Calculated properties

crystal & symmetry & experiment & theory & remark & result \\
\hline
As$_2$O$_8$Zn$_3$ & P2$_1$/c & As2O8Zn3 (phase not stated): density 4.913 g/cm³ (288 K) & DFT (r2SCAN) & - & shear modulus 27.2 GPa; Young's modulus 72.7 GPa; Poisson ratio 0.34; density 4.58 g/cm³; hydrostatic bulk modulus 66.1 GPa; universal anisotropy index 0.62 \\
Fe2As3Te & Pm & - & DFT (r2SCAN) & - & sizes of spin moments (with spin-orbit coupling, Fe) 1.22 μB; net spin moment (with spin-orbit coupling) 0.06 μB per formula unit \\
Br$_6$CrCu$_2$ & C2/c & - & r²SCAN+U+rVV10 & - & energy of formation -0.65 eV per atom \\
La$_2$P$_3$Rh$_4$Sc & P$\bar{4}$m2 & - & DFT (r2SCAN) & - & plasma frequency 2.09 eV; rms Fermi velocity 2.18 ×10⁵ m/s; resistivity times mean free path 27.1 ×10⁻¹⁶ Ω m²; lowest plasma frequency 1.53 eV; highest plasma frequency 2.32 eV; resistivity times mean free path along best axis 22.3 ×10⁻¹⁶ Ω m² \\
CGe$_3$Y$_5$ & P6$_3$/mcm & - & DFT (r2SCAN) & - & mean interband ε2 from 800 to 2500 nm 21 \\
K$_4$O$_4$Pt & C2/m & - & r²SCAN+SOC & - & magnetic anisotropy constant 2.59 MJ/m³; magnetic anisotropy energy 2.7 meV per magnetic atom \\
Rb3TbY2Te6 & C2/m & - & r²SCAN+rVV10 & 4f levels left out & energy above hull 0.0 meV/atom; density 5.11 g/cm³; formation energy with spin-orbit coupling -1.646 eV/atom \\
Ag$_2$AlCa$_5$ & I4/mcm & - & DFT (r2SCAN) & - & field gradient Vzz (Ag) -5.80 ×10²¹ V/m²; field gradient's asymmetry (Ag) 0.20; field gradient Vzz (Al) 0.48 ×10²¹ V/m²; field gradient's asymmetry (Al) 0.00; quadrupole coupling size (Al) 1.72 MHz; highest NQR line (Al) 0.515 MHz \\
As$_2$FeRuSr & I$\bar{4}$m2 & - & DFT (r2SCAN) & - & mean Bader basin volume (Sr) 19.1 Å³; mean Bader basin volume (Fe) 12.5 Å³; mean Bader basin volume (Ru) 19.1 Å³; mean Bader basin volume (As) 24.0 Å³ \\
Al$_2$GaZn$_8$ & C2/m & - & DFT (r2SCAN) & - & electrons per atom (filled shells, Al 3p) 3.1; band centre from the Fermi level (filled shells, Al 3p) -4.37 eV \\
Ca5LaAu6 & Cmmm & - & DFT (r2SCAN) & - & colour CIELAB (L*) 79; colour CIELAB (a*) 9; colour CIELAB (b*) 32; colour CIELAB (C*) 33 \\
CuH$_4$Na$_3$ & Pmn2$_1$ & - & DFT (r2SCAN) & - & energy of formation -0.20 eV per atom \\
Bi$_2$GaKRb$_2$ & Ibam & - & r²SCAN+rVV10 & - & electrons per atom (filled shells, Ga 4p) 2.0; electrons per atom (filled shells, Bi 6s) 1.7; band centre from the valence band top (filled shells, Bi 6s) -9.98 eV; electrons per atom (filled shells, Bi 6p) 4.1; band centre from the valence band top (filled shells, Bi 6p) -1.10 eV \\
Ba6Sb3As & P21/c & - & r²SCAN+rVV10 shifted to the HSE06 gap & - & refractive index at long wavelengths 2.81; electronic permittivity 7.89; refractive index at 589 nm 3.85; birefringence at long wavelengths 0.090; birefringence at 589 nm 0.248; onset of direct absorption at 1 per μm 1.51 eV \\
BaCuInPd & R3m & - & DFT (r2SCAN) & - & field gradient Vzz (Ba) -12.1 ×10²¹ V/m²; field gradient's asymmetry (Ba) 0.00; quadrupole coupling size (Ba) 69.3 MHz; highest NQR line (Ba) 34.6 MHz; field gradient Vzz (Pd) 11.1 ×10²¹ V/m²; field gradient's asymmetry (Pd) 0.00 \\
InO$_4$Ta & Cmmm & - & DFT (r2SCAN) & - & elastic constant (C44) 61.2 GPa; elastic constant (C55) 119 GPa; elastic constant (C66) 29.7 GPa \\
MoPtSi & Pnma & - & DFT (r2SCAN) & - & interband ε2 (0.5 eV) 53; interband ε2 (0.75 eV) 44; interband ε2 (1 eV) 32; interband ε2 (1.25 eV) 22; interband ε2 (1.5 eV) 23; interband ε2 (2 eV) 27 \\
Y5Cu4Zn & P4/mmm & - & DFT (r2SCAN) & - & volume 21.1 Å³ per atom \\
Pt2InBi2 & P21/m & - & DFT (r2SCAN) & - & elastic constant (C11) 86.7 GPa; elastic constant (C12) 54.0 GPa; elastic constant (C13) 68.3 GPa; elastic constant (C22) 81.1 GPa; elastic constant (C23) 60.4 GPa; elastic constant (C33) 97.6 GPa \\
BiLaPd$_2$Sn & P4/nmm & - & DFT (r2SCAN) & - & mean Bader basin volume (La) 24.2 Å³; mean Bader basin volume (Pd) 22.2 Å³; mean Bader basin volume (Sn) 22.8 Å³; mean Bader basin volume (Bi) 26.6 Å³ \\
Ca$_7$N$_6$Sn & Ibam & - & DFT (r2SCAN) & - & nearest neighbours (Sn–N) 2.08 Å; nearest neighbours (Ca–N) 2.31 Å \\
CsK2Ag3Sb2 & R-3m & - & r²SCAN+rVV10 & - & distance to the next valence band 0.00 eV \\
IrNa$_4$O$_6$Sb & C2 & - & hybrid DFT (HSE06) & - & calculated band gap 2.86 eV \\
Pt$_2$Rh$_7$ & P$\bar{3}$1m & - & DFT (r2SCAN) & - & states at Fermi level with spin-orbit coupling 1.50 per eV per atom; cohesive energy with spin-orbit coupling 5.25 eV/atom \\
BaCa2PdO5 & Immm & - & DFT (r2SCAN) & - & electrons per atom (filled shells, Ba 5p) 5.9; band centre from the Fermi level (filled shells, Ba 5p) -11.23 eV; electrons per atom (filled shells, Pd 4d) 7.8; band centre from the Fermi level (filled shells, Pd 4d) -3.99 eV; electrons per atom (filled shells, O 2p) 5.2; band centre from the Fermi level (filled shells, O 2p) -2.14 eV \\
GeSi$_{15}$ & P1 & - & DFT (r2SCAN) & - & mean Bader basin volume (Ge) 23.1 Å³; mean Bader basin volume (Si) 20.1 Å³ \\
AgS$_4$SnTe & Imma & - & DFT (r2SCAN) & - & field gradient Vzz (Ag) 2.14 ×10²¹ V/m²; field gradient's asymmetry (Ag) 0.65; field gradient Vzz (Sn) -1.63 ×10²¹ V/m²; field gradient's asymmetry (Sn) 0.91; field gradient Vzz (Te) -27.4 ×10²¹ V/m²; field gradient's asymmetry (Te) 0.23 \\
Cs2CaTa6Cl18 & R-3 & - & r²SCAN shifted to the HSE06 gap & - & refractive index at 589 nm (across c) 3.86; refractive index at 589 nm (along c) 3.62 \\
CCr$_2$Rh$_2$ & R$\bar{3}$m & - & DFT (r2SCAN) & - & volume 11.3 Å³ per atom \\
C$_{16}$H$_8$N$_4$O$_4$ & P$\bar{1}$ & - & r²SCAN+rVV10 & - & nearest neighbours (H–O) 1.02 Å; nearest neighbours (H–N) 1.06 Å; nearest neighbours (C–H) 1.08 Å; nearest neighbours (C–O) 1.21 Å; nearest neighbours (C–N) 1.32 Å; nearest neighbours (C–C) 1.38 Å \\
Br$_4$CsGaZn & P2$_1$/m & - & r²SCAN+rVV10 & - & distance to the next valence band 0.19 eV \\
Sr₂BiHfO₆ & P2₁/c, #14 & - & DFT (r2SCAN) & - & volume 14.6 Å³ per atom \\